Simulation summary

According to r²SCAN+rVV10, amorphous Ge17Sn14Se69 (remark: a learned potential made the glass; this method failed its lab check; its conductivities tend to be low) has a κ_AF(100 K) of 0.125 W/(m·K), a κ_AF(150 K) of 0.132 W/(m·K), a κ_AF(200 K) of 0.136 W/(m·K), a κ_AF(250 K) of 0.137 W/(m·K), a κ_AF(400 K) of 0.139 W/(m·K) and a κ_AF(500 K) of 0.139 W/(m·K).
According to r²SCAN+rVV10, amorphous Si72H28 at 2.260 g/cm³ (remark: a learned potential made the glass; this method failed its lab check; its conductivities tend to be low) has a thermal conductivity at 300 K from Allen-Feldman theory of 0.610 W/(m·K) and a thermal diffusivity D at T = 300 K of 0.330 mm²/s.
At the DFT-r2SCAN level, sulfur on the oxygen site in a-Si40N40O20 (site-averaged) (remark: the same calculation in HSE06 failed its lab check in oxides; a learned potential made the glass) shows an ε(2+/+) − E_v of -1.04 eV, an ε(+/0) − E_v of -0.18 eV, an ε(0/-) − E_v of 3.24 eV and an ε(2+/0) − E_v of -0.61 eV.
At the r²SCAN+rVV10 level, amorphous Si82Al18 oxide (remark: a learned potential made the glass) shows a harmonic c_V at 100 K of 0.265 J/g·K, a harmonic c_V at 150 K of 0.418 J/g·K, a harmonic c_V at 200 K of 0.547 J/g·K, a harmonic c_V at 250 K of 0.654 J/g·K, a harmonic c_V at 300 K of 0.745 J/g·K and a harmonic c_V at 400 K of 0.882 J/g·K.